{"compound": "O-vacancy complex with 2 N in place of 2 neighboring O, near the interface between amorphous Al2O3 and the amorphous InGaZnO4 beneath it", "system": "0.2 Å deep in a-InGaZnO4, measured from interface 1", "method": "TASK", "remark": "one site in one model; a metastable level in HSE06; the defect moves or rebonds away from this site; includes a wider rearrangement of the stack; the same calculation in HSE06 missed its lab check", "Fermi level above the amorphous InGaZnO4 VBM at which charge states +3 and +2 have equal formation energy [eV]": 1.83, "Fermi level above the amorphous InGaZnO4 VBM at which charge states +2 and +1 have equal formation energy [eV]": 1.87}